PBEsol gives the CoHfW(110) surface (space group Fmmm, #69) (t_film = 6.4 Å) a mean nearest-neighbour distance of 2.511 Å, a slab thickness d between the centres of the outermost atoms of 4.915 Å and a shortest interatomic distance of 2.450 Å.